Simulation summary

| Compound | Symmetry | System | Functional | Remark | Result | observed |
|---|---|---|---|---|---|---|
| orthorhombic RbCuThTe3 | Cmcm, orthorhombic | gap: HSE06, wavelength: 589, thickness: 500 | an independent-particle absorption spectrum (r2SCAN+rVV10, shifted to HSE06's gap) | - | computed absorption onset relative to the band gap 0.47 eV; polarization-dependent absorption edge shift 0.55 eV; α(589 nm) 0.66 per μm; theoretical maximum solar cell efficiency for a film 500 nm thick 17.2 %; n at 589 nm 3.09; double refraction for 589 nm light 0.374 | - |
| orthorhombic CsAuTe | Pmma, orthorhombic | gap: HSE06, wavelength: 589, thickness: 500 | an independent-particle absorption spectrum (r2SCAN+rVV10, shifted to HSE06's gap) | - | computed absorption onset relative to the band gap 0.52 eV; polarization-dependent absorption edge shift 0.75 eV; α(589 nm) 0.08 per μm; theoretical maximum solar cell efficiency for a film 500 nm thick 13.1 %; n at 589 nm 2.80; double refraction for 589 nm light 1.066 | - |
| orthorhombic HfTi2N3Br3 | Pmmn, orthorhombic | gap: HSE06, wavelength: 589, thickness: 500 | an independent-particle absorption spectrum (PBE, shifted to HSE06's gap) | - | computed absorption onset relative to the band gap 0.02 eV; polarization-dependent absorption edge shift 1.78 eV; α(589 nm) 5.87 per μm; theoretical maximum solar cell efficiency for a film 500 nm thick 31.0 % | - |
| vacancy-ordered double perovskite Cs2HfBr6 | - | gap: HSE06, wavelength: 589, thickness: 500 | an independent-particle absorption spectrum (r2SCAN+rVV10, shifted to HSE06's gap) | - | computed absorption onset relative to the band gap 0.15 eV; n at 589 nm 1.93; double refraction for 589 nm light 0.000 | - |
| hexagonal ordered Cs0.5Na0.5AgTe | P-6m2, hexagonal | gap: HSE06, wavelength: 589, thickness: 500 | an independent-particle absorption spectrum (r2SCAN+rVV10, shifted to HSE06's gap) | - | computed absorption onset relative to the band gap 0.24 eV; polarization-dependent absorption edge shift 1.06 eV; α(589 nm) 8.16 per μm; theoretical maximum solar cell efficiency for a film 500 nm thick 25.5 %; n at 589 nm 2.84; double refraction for 589 nm light 0.495 | - |
| orthorhombic Na2CaH4 | Cmmm, orthorhombic | gap: G0W0, wavelength: 589, thickness: 500 | an independent-particle absorption spectrum (r2SCAN, shifted to G0W0's gap) | - | computed absorption onset relative to the band gap 1.18 eV; polarization-dependent absorption edge shift 1.79 eV; α(589 nm) 0.00 per μm; theoretical maximum solar cell efficiency for a film 500 nm thick 0.0 %; n at 589 nm 1.65; double refraction for 589 nm light 0.045 | - |
| K3PrS3 | R3c | gap: HSE06, wavelength: 589, thickness: 500 | an independent-particle absorption spectrum (PBE, shifted to HSE06's gap) | 4f levels left out | computed absorption onset relative to the band gap 0.15 eV; polarization-dependent absorption edge shift 0.04 eV; α(589 nm) 0.00 per μm; theoretical maximum solar cell efficiency for a film 500 nm thick 2.3 %; n at 589 nm 2.21; double refraction for 589 nm light 0.173 | - |
| tetragonal ordered Cs0.5K1.5PdH2 | P4/mmm, tetragonal | gap: HSE06, wavelength: 589, thickness: 500 | an independent-particle absorption spectrum (r2SCAN, shifted to HSE06's gap) | - | computed absorption onset relative to the band gap 0.42 eV; polarization-dependent absorption edge shift 0.90 eV; α(589 nm) 18.41 per μm; theoretical maximum solar cell efficiency for a film 500 nm thick 21.4 %; n at 589 nm 2.70; double refraction for 589 nm light 0.964 | - |
| orthorhombic LaScSe3 | Pnma, orthorhombic | gap: HSE06, wavelength: 589, thickness: 500 | an independent-particle absorption spectrum (r2SCAN+rVV10, shifted to HSE06's gap) | - | computed absorption onset relative to the band gap 0.17 eV; polarization-dependent absorption edge shift 0.13 eV; α(589 nm) 0.00 per μm; theoretical maximum solar cell efficiency for a film 500 nm thick 14.1 % | - |
| hexagonal VO2 | P-62c, hexagonal | gap: HSE06, wavelength: 589, thickness: 500 | an independent-particle absorption spectrum (r2SCAN+U, shifted to HSE06's gap) | - | computed absorption onset relative to the band gap 0.13 eV; polarization-dependent absorption edge shift 0.03 eV; α(589 nm) 0.00 per μm; theoretical maximum solar cell efficiency for a film 500 nm thick 6.0 %; n at 589 nm 2.08; double refraction for 589 nm light 0.099 | VO2 (P21/c): refractive index 2.76 (at 3400 nm) |
| brannerite-type MnV2O6 | C2/m, monoclinic | gap: HSE06, wavelength: 589, thickness: 500 | an independent-particle absorption spectrum (r2SCAN+U, shifted to HSE06's gap) | - | computed absorption onset relative to the band gap 0.17 eV; polarization-dependent absorption edge shift 0.11 eV; α(589 nm) 0.00 per μm; theoretical maximum solar cell efficiency for a film 500 nm thick 13.9 %; n at 589 nm 2.69; double refraction for 589 nm light 0.399 | - |
| tetragonal CsZn4P3 | P4/mmm, tetragonal | gap: HSE06, wavelength: 589, thickness: 500 | an independent-particle absorption spectrum (r2SCAN, shifted to HSE06's gap) | - | computed absorption onset relative to the band gap 1.36 eV; polarization-dependent absorption edge shift 0.16 eV; α(589 nm) 0.58 per μm; theoretical maximum solar cell efficiency for a film 500 nm thick 11.3 %; n at 589 nm 3.27; double refraction for 589 nm light 0.139 | - |
| orthorhombic Rb2Ni3Se4 | Fddd, orthorhombic | gap: G0W0, wavelength: 589, thickness: 500 | an independent-particle absorption spectrum (r2SCAN+rVV10, shifted to G0W0's gap) | - | computed absorption onset relative to the band gap 0.32 eV; n at 589 nm 3.25; double refraction for 589 nm light 1.896 | - |
| Ba2VSeS4 | P-1 | gap: HSE06, wavelength: 589, thickness: 500 | an independent-particle absorption spectrum (r2SCAN+rVV10, shifted to HSE06's gap) | - | computed absorption onset relative to the band gap 0.13 eV; polarization-dependent absorption edge shift 0.14 eV; α(589 nm) 0.43 per μm; theoretical maximum solar cell efficiency for a film 500 nm thick 18.7 %; n at 589 nm 2.95; double refraction for 589 nm light 0.226 | - |
| hexagonal Na6MgSe3S | P6_3mc, hexagonal | gap: HSE06, wavelength: 589, thickness: 500 | an independent-particle absorption spectrum (r2SCAN+rVV10, shifted to HSE06's gap) | - | computed absorption onset relative to the band gap 0.11 eV; polarization-dependent absorption edge shift 0.17 eV; α(589 nm) 0.00 per μm; theoretical maximum solar cell efficiency for a film 500 nm thick 2.6 %; n at 589 nm 2.05; double refraction for 589 nm light 0.015 | - |
| monoclinic NbSiCl8 | C2/m, monoclinic | gap: HSE06, wavelength: 589, thickness: 500 | an independent-particle absorption spectrum (r2SCAN+rVV10, shifted to HSE06's gap) | - | computed absorption onset relative to the band gap 1.24 eV; polarization-dependent absorption edge shift 0.42 eV; α(589 nm) 0.00 per μm; theoretical maximum solar cell efficiency for a film 500 nm thick 1.8 %; n at 589 nm 2.04; double refraction for 589 nm light 0.325 | - |
| monoclinic AgPdMoCl6 | C2/m, monoclinic | gap: HSE06, wavelength: 589, thickness: 500 | an independent-particle absorption spectrum (r2SCAN+U+rVV10, shifted to HSE06's gap) | - | computed absorption onset relative to the band gap 0.33 eV; n at 589 nm 2.82; double refraction for 589 nm light 0.497 | - |
| Eu2H3S3Cl | Pm | gap: HSE06, wavelength: 589, thickness: 500 | an independent-particle absorption spectrum (r2SCAN+rVV10, shifted to HSE06's gap) | - | computed absorption onset relative to the band gap 0.02 eV; polarization-dependent absorption edge shift 0.06 eV; α(589 nm) 0.00 per μm; theoretical maximum solar cell efficiency for a film 500 nm thick 11.8 % | - |
| tetragonal Ti2SiO5 | I4_1/amd, tetragonal | gap: HSE06, wavelength: 589, thickness: 500 | an independent-particle absorption spectrum (r2SCAN+U, shifted to HSE06's gap) | - | computed absorption onset relative to the band gap 0.25 eV; polarization-dependent absorption edge shift 0.04 eV; α(589 nm) 0.00 per μm; theoretical maximum solar cell efficiency for a film 500 nm thick 9.7 %; n at 589 nm 2.05; double refraction for 589 nm light 0.150 | - |
| γ-LiBO2 | - | gap: G0W0, wavelength: 589, thickness: 500 | an independent-particle absorption spectrum (r2SCAN, shifted to G0W0's gap) | - | computed absorption onset relative to the band gap 1.09 eV; polarization-dependent absorption edge shift 0.15 eV; α(589 nm) 0.00 per μm; theoretical maximum solar cell efficiency for a film 500 nm thick 0.0 %; n at 589 nm 1.61; double refraction for 589 nm light 0.008 | - |
| CsTaB2O6 | Cc | gap: HSE06, wavelength: 589, thickness: 500 | an independent-particle absorption spectrum (r2SCAN+rVV10, shifted to HSE06's gap) | - | computed absorption onset relative to the band gap 0.38 eV; polarization-dependent absorption edge shift 0.23 eV; α(589 nm) 0.00 per μm; theoretical maximum solar cell efficiency for a film 500 nm thick 0.0 %; n at 589 nm 1.81; double refraction for 589 nm light 0.034 | - |
| monoclinic Na3LuSnO5 | C2/m, monoclinic | gap: HSE06, wavelength: 589, thickness: 500 | an independent-particle absorption spectrum (r2SCAN, shifted to HSE06's gap) | - | computed absorption onset relative to the band gap 0.14 eV; polarization-dependent absorption edge shift 0.06 eV; α(589 nm) 0.00 per μm; theoretical maximum solar cell efficiency for a film 500 nm thick 0.0 %; n at 589 nm 1.82; double refraction for 589 nm light 0.074 | - |
| orthorhombic LiThFeH5 | Imm2, orthorhombic | gap: HSE06, wavelength: 589, thickness: 500 | an independent-particle absorption spectrum (r2SCAN, shifted to HSE06's gap) | - | computed absorption onset relative to the band gap 0.23 eV; polarization-dependent absorption edge shift 0.03 eV; α(589 nm) 8.47 per μm; theoretical maximum solar cell efficiency for a film 500 nm thick 25.1 %; n at 589 nm 2.78; double refraction for 589 nm light 0.247 | - |
| rhombohedral KTl2Ag3S3 | R-3c, rhombohedral | gap: HSE06, wavelength: 2000, thickness: 500 | an independent-particle absorption spectrum (r2SCAN+rVV10, shifted to HSE06's gap) | - | computed absorption onset relative to the band gap 0.10 eV; polarization-dependent absorption edge shift 0.17 eV; α(2000 nm) 0.00 per μm; theoretical maximum solar cell efficiency for a film 500 nm thick 29.7 %; n at 2000 nm 2.90; double refraction for 2000 nm light 0.206 | - |